Computed values

optB88-vdW//r²SCAN+rVV10 predicts that the reaction OH* + PhCOOH → C7H5O2* + H2O (PhCOOH = benzoic acid) on amorphous Al2O3 with 7.2 OH per 100 Å² of surface (1.11 nm² supercell) (remark: r2SCAN+rVV10 missed its lab check on barriers; a lower path may exist; an unconfirmed saddle; includes a surface proton's move; one patch of a glass that a learned potential made; the slab has a lower form) has an energy barrier with respect to the adsorbed state of 0.41 eV. rev-vdW-DF2//r²SCAN+rVV10 gives the reaction [C5H7O2]* + Zr(NMe2)4 → NMe2* + [C5H7O2]Zr(NMe2)3* (Zr(NMe2)4 = tetrakis(dimethylamido)zirconium) at a full inhibitor layer of acetylacetone (enol) (bound by Hacac → C5H7O2* + ½ H2; 3.4 per nm²) on bare TiN(100) slab (1.78 nm² supercell) (remark: not checked against measurements; from a constrained structure, not a true saddle; its electronic state is in doubt) an energy barrier with respect to the adsorbed state of 4.26 eV. ωB97M-V//r²SCAN+rVV10 gives the reaction OH* + FC6H4NH2 → C6H5FN* + H2O on amorphous HfO2 with 6.7 OH per nm² (1.19 nm² cell) (remark: r2SCAN+rVV10 missed its lab check on barriers; a lower path may exist; one patch of a glass that a learned potential made) an energy barrier with respect to the adsorbed state of 1.16 eV and an apparent barrier (transition state vs. separated reactants) of -0.35 eV. rev-vdW-DF2 on r²SCAN+rVV10 geometries predicts that the reaction Na-O + H2O → Na-OH + H-O of one molecule with one Na-O bond in amorphous-phase Na2Si2O5 (one representative site: d(Na–O) = 2.2 Å, attacked Na neighbors 6 O, leaving O neighbors 1 Si + 3 Na, ∠Na–O–X = 93°, 103°, 124° from this bond) (remark: barely checked against measurements; a learned potential made the glass; other bonds change too; probably about 0.2 eV too low, to judge by coupled cluster on molecules; the search is unsure in glasses with a metal; includes the molecule's move from another atom, where it may react more easily; the attacked bond doesn't fully break) has an activation energy relative to the molecule's lowest-energy state next to the bond of 1.26 eV. RPBE//r²SCAN+rVV10 gives the reaction Hf(NEtMe)4 → Hf(NEtMe)3* + NEtMe* (Hf(NEtMe)4 = tetrakis(ethylmethylamido)hafnium) on W(110)-(2×1)-O (0.5 ML, threefold hollow sites) (1.13 nm² supercell) (remark: r2SCAN+rVV10 missed its lab check on barriers; crowded by its periodic images) an energy barrier with respect to the adsorbed state of 0.17 eV and an apparent barrier (transition state vs. separated reactants) of 1.68 eV. r²SCAN+rVV10 predicts that the reaction SiH2Cl2(g) → SiHCl2* + H* (dissociative adsorption) at the two atoms of one dimer (bare Si and bare Si) on clean Si0.25Ge0.75(001)-2×1 (2.51 nm² cell) (remark: this method missed its lab check on barriers; one random arrangement of the alloy) has an activation energy with respect to the adsorbed reactant of 0.18 eV, an apparent activation energy (TS relative to the separated reactants) of -0.22 eV, an energy barrier of the reverse step of 2.12 eV and an overall activation energy, largest rise from any state to a later one of 0.18 eV. rev-vdW-DF2//r²SCAN+rVV10 gives the reaction O-AlMe(OiPr)* + NH2 → O-Al(OiPr)(CH2)* + NH3 (hydrogen abstraction by a radical; following O-H* + AlMe2(OiPr) → O-AlMe(OiPr)* + CH4; the grafted Al is bonded to one O and one OH of the surface) on α-cristobalite SiO2(101) with 4.9 single silanols per nm² (1.63 nm² cell) (remark: not checked against measurements; a lower path may exist; depends by tenths of an eV on whether the radical is hydrogen-bonded; depends on whether the radical takes a hydrogen bond) a ΔE‡ relative to the adsorbed reactants of 0.07 eV, a ΔE‡ relative to separated reactants of -0.01 eV, a transition-state energy relative to the adsorbed products of 1.05 eV and an overall energy barrier including desorption (largest rise from any state to a subsequent one) of 0.68 eV. HSE06-D3(BJ)//r²SCAN+rVV10 with a CCSD(T) cluster correction gives the reaction Si2H6(g) + Cl* → SiH3* + SiH3Cl(g) (exchange with a surface group; the two bonds swap partners) at a surface Si atom that is rebonded to a step on chlorine-passivated silicon (001) 2×1 surface having SB steps with rebonded edge atoms (4.73 nm² surface cell) (remark: not checked against measurements) an activation energy with respect to the adsorbed reactant of 2.48 eV and an apparent activation energy (TS relative to the separated reactants) of 2.11 eV. optB88-vdW//r²SCAN+rVV10 gives the reaction MeSH → CH3S* + H* (by C-H scission; MeSH = methanethiol) on bare Ru(0001) (1.01 nm² cell) (remark: r2SCAN+rVV10 missed its lab check on barriers) an energy barrier with respect to the adsorbed state of 0.72 eV and an apparent barrier (transition state vs. separated reactants) of -0.75 eV. ωB97M-V//r²SCAN+rVV10 predicts that the reaction O-InMe2* + H2O → O-InMe(OH)* + CH4 (co-reactant's ligand exchange; following O-H* + InMe3 → O-InMe2* + CH4; the grafted In is bonded to one O and one OH of the surface) on hydroxylated wurtzite ZnO(0001), with 5.6 bridging OH per nm² (1.08 nm² cell) (remark: r2SCAN+rVV10 missed its lab check on barriers; the polar slab has an unscreened field) has an activation energy with respect to the adsorbed reactant of 1.21 eV, an apparent activation energy (TS relative to the separated reactants) of 0.12 eV and a barrier for the back reaction of the adsorbed products of 1.59 eV. r²SCAN+rVV10 gives the reaction Si3H8(g) → SiH(SiH3)2* + H* (dissociative adsorption) at the two atoms of one dimer (bare Ge and bare Ge) on bare Ge(001)-2×1 surface (2.56 nm² surface cell) (remark: this method missed its lab check on barriers) an activation energy with respect to the adsorbed reactant of 0.47 eV, an apparent activation energy (TS relative to the separated reactants) of -0.28 eV, an energy barrier of the reverse step of 1.77 eV and an overall activation energy, largest rise from any state to a later one of 0.47 eV. HSE06-D3(BJ)//r²SCAN+rVV10 gives the reaction SiH4(g) → SiH3* + H* (dissociative adsorption; SiH3 goes to the As atom and H to the Ga atom) at a threefold atom at the trench's edge and the dimer atom that it bears (bare Ga and bare As) on clean GaAs(001)-β2(2×4) (2.55 nm² cell) (remark: r2SCAN+rVV10 missed its lab check on barriers) an activation energy with respect to the adsorbed reactant of 1.06 eV, an apparent activation energy (TS relative to the separated reactants) of 0.60 eV, an energy barrier of the reverse step of 1.45 eV and an overall activation energy, largest rise from any state to a later one of 1.06 eV. rev-vdW-DF2//r²SCAN+rVV10 predicts that the reaction NH2* + Si(OH)(OtBu)3 → C12H27O4Si* + NH3 (Si(OH)(OtBu)3 = tris(tert-butoxy)(hydroxy)silane) on a-Si3N4 with 4.3 NH2/nm² and 4.3 NH/nm² (1.16 nm² supercell) (remark: r2SCAN+rVV10 missed its lab check on barriers; a lower path may exist; crowded by its periodic images; its edge-sharing tetrahedra may be unusually reactive; one patch of a glass that a learned potential made; the slab has a lower form) has an energy barrier with respect to the adsorbed state of 1.12 eV and an apparent barrier (transition state vs. separated reactants) of -0.19 eV. r²SCAN+rVV10 predicts that the etch step *Sr + *OH + HBr(g) → *Sr-Br + H2O(g) (HBr turning OH into H2O, with its Br going to Sr; once the site has reacted with 1 HBr) on bare SrO-terminated tetragonal SrTiO3(001) (1.21 nm² surface cell) (remark: not checked against measurements; a barrierless path may exist; a higher saddle may lie on the way; no saddle was found) has an activation energy from the initial state of 1.13 eV. r²SCAN+rVV10 predicts that the reaction Pt(MeCp)Me3 → C9H15Pt* + H* (dissociative adsorption) on Ir(111), with a quarter layer of O in fcc hollows (2×2) (1.02 nm² surface cell) (remark: this method missed its lab check on barriers) has an activation energy with respect to the adsorbed reactant of 1.01 eV, an apparent activation energy (TS relative to the separated reactants) of -0.44 eV, an energy barrier of the reverse step of 0.42 eV and an overall activation energy, largest rise from any state to a later one of 1.01 eV. r²SCAN+rVV10 gives the reaction SiMe2(NMe2)2 → SiMe2(NMe2)* + NMe2* (with further changes of bonds; SiMe2(NMe2)2 = bis(dimethylamino)dimethylsilane) on Cu2O(100) with 5.6 bridging OH per nm² (a model of copper's native oxide) (1.43 nm² cell) (remark: this method missed its lab check on barriers; the saddle covers only part of the step) an energy barrier with respect to the adsorbed state of 1.47 eV and an apparent barrier (transition state vs. separated reactants) of 0.40 eV.